First-principles data

- rhombohedral ordered Ga0.5Al0.5O (space group R-3m), point defect F_O, 1 of 14 replaced: DFT (r2SCAN) substitution energy E_sub 0.00 eV
- scheelite-type CaMoO4, point defect S_O, 1 of 16 replaced: DFT (r2SCAN) substitution energy E_sub 3.66 eV
- Ta4TiC5 (space group R-3m), V substituting for Ta (site 2 of 2), 1 in 16: DFT (PBEsol) substitution energy E_sub 0.49 eV
- tetragonal V5Mo3 (space group P4/mmm), point defect Hf_Mo (site 2 of 2), 1 of 12 replaced: DFT (PBEsol) substitution energy E_sub 1.08 eV
- high-temperature Ru2Ge3, point defect Ag_Ru (site 1 of 3), 1 of 16 replaced: DFT (PBEsol) substitution energy E_sub 3.22 eV
- trigonal Pt2In3 (space group P-3m1), point defect As_Pt, 1 of 12 replaced: optB88-vdW (remark: doubtful: it includes the strain energy of another functional's geometry) substitution energy E_sub 1.73 eV
- cubic ScMnFe4 (space group F-43m), point defect Os_Fe, 1 of 16 replaced: BEEF-vdW (remark: doubtful: it includes the strain energy of another functional's geometry) substitution energy E_sub -0.42 eV
- monoclinic ordered Sn0.0625Ge0.75Si0.1875 (space group Pm), point defect P_Ge (site 9 of 12), 1 of 24 replaced: SCAN+rVV10 (remark: doubtful: it includes the strain energy of another functional's geometry) substitution energy E_sub 0.48 eV
- rhombohedral Na2LiTlCl6 (space group R3), point defect Pb_Na (site 1 of 2), 1 of 6 replaced: DFT (PBEsol) substitution energy E_sub 1.57 eV
- monoclinic ZnS (space group Cm), point defect Ge_S (site 4 of 5), 1 of 20 replaced: hybrid DFT (HSE06) (remark: doubtful: it includes the strain energy of another functional's geometry) substitution energy E_sub 4.69 eV
- monoclinic CdGa4P4S (space group Cm), point defect Ti_Ga (site 2 of 4), 1 of 12 replaced: hybrid DFT (HSE06) (remark: doubtful: it includes the strain energy of another functional's geometry) substitution energy E_sub 0.23 eV
- hexagonal Ta3ZnC2 (space group P6_3/mmc), point defect Ti_Ta (6-fold site), 1 of 24 replaced: hybrid DFT (HSE06) (remark: doubtful: it includes the strain energy of another functional's geometry) substitution energy E_sub -0.76 eV
- triclinic Hf2Pt2Se3Te5 (space group P1), vanadium atom occupying a Pt lattice site (site 2 of 2), 1 of 4 replaced: DFT (r2SCAN) (remark: doubtful: it includes the strain energy of another functional's geometry) substitution energy E_sub -0.21 eV
- rhombohedral LaPt4Al3 (space group R-3m), point defect Sn_Al (8-fold site), 1 of 21 replaced: DFT (PBEsol) substitution energy E_sub 2.19 eV
- SrCa2LaIr (space group P2/m), Pt substituting for Ir, 1 in 6: SevenNet-0 (machine-learned potential) substitution energy E_sub -1.13 eV
- Ti2V2GeSi (space group P4mm), W substituting for V, 1 in 8: hybrid DFT (HSE06) (remark: doubtful: it includes the strain energy of another functional's geometry) substitution energy E_sub 0.64 eV